- hexagonal NbCuAg in P6₃/mmc: rSCAN (remark: doubtful: it includes the strain energy of another functional's geometry) energy of mixing from NbCu2 and NbAg2 in the P6/mmm structure 32.10 meV/atom